Simulation summary

compound; symmetry; case; theory; remark; result
rhenium nitride tetrachloride; No. 79; neutral rhenium vacancy (VRe), 24-atom simulation cell; r2SCAN+rVV10; -; "net spin moment of the cell 1 μB; largest spin moment on one atom 0.524 μB"
WO3; P4/nmm; neutral O vacancy (next to 1 W), 32-atom cell; DFT-LDA; doubtful; "net spin moment of the cell 0.477 μB; largest spin moment on one atom 0.114 μB"
alpha-cesium chloride; No. 221; cesium-site barium (BaCs), 25% Ba substitution; r2SCAN meta-GGA; -; "net spin moment of the cell 0.909 μB; largest spin moment on one atom 0.320 μB"
CuCrHfSe4; No. 10; neutral selenium self-interstitial (Se_i), 28-atom simulation cell; GGA-PBE; doubtful: the moment doesn't fit the electron count, so bands are partly filled on this k-mesh; "net spin moment of the cell 11.82 μB; largest spin moment on one atom 3.198 μB"
marcasite-type RuAs2; Pnnm; Ir substituting for Ru, 1 in 8; AM05+U; doubtful; "net spin moment of the cell 0.267 μB; largest spin moment on one atom 0.052 μB"
ScInSi2O7; No. 5; indium-site magnesium (MgIn), 1 out of 4; r2SCAN+D3(BJ)-ATM; -; "net spin moment of the cell 1 μB; largest spin moment on one atom 0.149 μB"
NaBiS2; R-3m; As substituting for S, 1 in 14; GGA-PBE; -; "net spin moment of the cell 0.978 μB; largest spin moment on one atom 0.228 μB"
Ge3Si3N8; No. 6; germanium-site aluminum (AlGe) (site 3 of 3), 16.7% Al substitution; HSE03; doubtful; net spin moment of the cell 1 μB
barium calcium tungstate; No. 87; neutral oxygen vacancy (VO) (6-fold site), 30-atom simulation cell; r2SCAN meta-GGA; doubtful; net spin moment of the cell 0.028 μB
titanium orthosilicate; No. 13; oxygen-site nitrogen (NO) (next to 2 Si and 1 Ti), 12.5% N substitution; GGA-PBE; -; "net spin moment of the cell 1 μB; largest spin moment on one atom 0.529 μB"
CdZnO2; No. 31; neutral zinc vacancy (VZn), 32-atom simulation cell; GGA-PBEsol; doubtful: the moment doesn't fit the electron count, so bands are partly filled on this k-mesh; "net spin moment of the cell 1.683 μB; largest spin moment on one atom 0.193 μB"
Ga4Se3S; No. 156; gallium-site iron (FeGa) (site 3 of 4), -2.4% biaxial strain in the (0001) plane, 1/16 doping; PBE+D3(BJ); doubtful: the moment doesn't fit the electron count, so bands are partly filled on this k-mesh; "net spin moment of the cell 4.773 μB; largest spin moment on one atom 3.247 μB"
Ti2NbVO8; No. 1; titanium-site cobalt (Co_Ti) (site 2 of 2), 1 out of 6; r2SCAN meta-GGA; -; "net spin moment of the cell 7 μB; largest spin moment on one atom 2.365 μB"
Y2ScInN4; Pmmm; Si substituting for N (next to 2 In, 2 Sc and 2 Y), 1 in 16; mBJ; -; "net spin moment of the cell 1 μB; largest spin moment on one atom 0.264 μB"
cadmium sulfide; No. 164; cadmium-site antimony (SbCd), 1 out of 18; r2SCAN meta-GGA; doubtful; "net spin moment of the cell 0.249 μB; largest spin moment on one atom 0.052 μB"
HfTi3O8; Pm; P substituting for O (site 5 of 8), 1 in 16; GGA-PBEsol; -; "net spin moment of the cell 0.998 μB; largest spin moment on one atom 0.311 μB"
Al2AsSb; No. 156; neutral aluminum vacancy (VAl) (next to 1 As and 3 Sb), 36-atom simulation cell; GGA-PBE; doubtful; "net spin moment of the cell 0.235 μB; largest spin moment on one atom 0.033 μB"
antimony trisulfide; -; sulfur-site iodine (IS) (6-fold site) in a sheet, -0.5% in-plane biaxial strain, 16.7% I doping; DFT-LDA; doubtful; "net spin moment of the cell 0.185 μB; largest spin moment on one atom 0.030 μB"
Ba3HfTi2O9; No. 25; barium-site potassium (KBa) (site 1 of 2), 1 out of 6; r2SCAN+rVV10; doubtful: the moment doesn't fit the electron count, so bands are partly filled on this k-mesh; "net spin moment of the cell 0.875 μB; largest spin moment on one atom 0.146 μB"
Al2PCl2Br; No. 10; aluminum-site titanium (TiAl) (next to 2 Br, 1 Cl and 1 P), 1 out of 8; GGA-PBEsol; -; "net spin moment of the cell 0.997 μB; largest spin moment on one atom 0.820 μB"
TiGaCl6; -; neutral chlorine on the gallium site (ClGa) in a sheet, 32-atom simulation cell; r2SCAN meta-GGA; doubtful: the cell isn't fully relaxed; "net spin moment of the cell 1.845 μB; largest spin moment on one atom 0.720 μB"
tetragonal yttrium phosphate; -; oxygen-site nitrogen (NO), 1 out of 24; r2SCAN meta-GGA; -; "net spin moment of the cell 1 μB; largest spin moment on one atom 0.494 μB"
GeSi5N8; No. 82; neutral nitrogen vacancy (VN) (next to 3 Si), 28-atom simulation cell; revPBE; -; "net spin moment of the cell 1 μB; largest spin moment on one atom 0.292 μB"
C3Si; P-4m2; neutral C vacancy (next to 2 C and 2 Si), under +1% of biaxial strain in the (001) plane, 32-atom cell; GGA-PBEsol; doubtful: the moment doesn't fit the electron count, so bands are partly filled on this k-mesh; "net spin moment of the cell 0.932 μB; largest spin moment on one atom 0.143 μB"